Within a mean-field microkinetic model on rev-vdW-DF2 (worse than guessing on published processes), thermal ALD of Cu on the (111) face of Cu from [Cu(iPr-amd)]2 (first half-cycle) and Al(CH3)3 (second half-cycle) (doses: 10 Pa for 2 s then 100 Pa for 10 s, with 5 s purges, iPr-amd: N,N'-diisopropylacetamidinate) (remark: this model missed its lab check; the precursor already loosens a ligand as it lands; the model has no sink for the precursor's carbon, so any that stays limits growth; unlimited, CVD-like growth from an endless supply of gas, with solid Cu9Al4 favoured) is found to have a net growth per cycle of copper at a deposition temperature of 300 °C of 4300 atoms/nm².